First-principles data

| Crystal | Space group | System | Functional | Remark | Result |
|---|---|---|---|---|---|
| monoclinic HfO2 | P21/c | Os on Hf's site, charge -3, spin 1/2, about C1 symmetry, nucleus: O with 1 Os at 2.01 Å and 3 Hf at 2.07 to 2.22 Å, 2.01 Å from the atom with the most spin | HSE06 hybrid DFT | this charge is never the stable one | isotropic ¹⁷O HFCC 0.32 MHz; electron–nuclear dipolar coupling constant T for ¹⁷O (A∥ = A_iso + 2T) -7.31 MHz; net unpaired spin inside the atomic Voronoi polyhedron 0.058 electrons; site-projected net spin of p character (PAW sphere) 0.025 electrons |
| corundum (aluminum oxide) | - | complex formed by Al-site Mg and Al-site Ge, charge +1, spin 1/2, about C1 symmetry, nucleus: O with 3 Al at 1.85 to 2.22 Å and 1 Mg at 2.01 Å, with the most spin | DD-PBE0 on HSE06 geometries | HSE06, which gave the structure, may spread the hole too far | isotropic ¹⁷O HFCC -46.2 MHz; electron–nuclear dipolar coupling constant T for ¹⁷O (A∥ = A_iso + 2T) -116 MHz; ¹⁷O quadrupole coupling constant -13.8 MHz; net unpaired spin inside the atomic Voronoi polyhedron 0.744 electrons |
| monoclinic zirconium dioxide | - | complex formed by Zr-site Ta and Zr-site Si, charge 0, spin 1/2, about C1 symmetry, nucleus: O with 1 Si at 1.67 Å and 2 Zr at 2.12 to 2.20 Å, 1.67 Å from the atom with the most spin | PBEsol on HSE06 geometries | this charge is never the stable one | isotropic ¹⁷O HFCC -44.9 MHz; electron–nuclear dipolar coupling constant T for ¹⁷O (A∥ = A_iso + 2T) -8.69 MHz; ¹⁷O quadrupole coupling constant -2.63 MHz; net unpaired spin inside the atomic Voronoi polyhedron 0.055 electrons |